Calculated properties

orthorhombic YF₃, zirconium diffusing interstitially, charge state +4
functional: HSE06
remark: The lowest form's or the saddle's largest moves, in the smaller cell and then in HSE06, add up to over 0.8 Å, so HSE06's value is less sure
E_mig along [0 1 0]: 1.57 eV